* Sc4NiIn3 [P4/mmm], spins ferromagnetic: SOGGA11 ΔH_f -0.51 eV/atom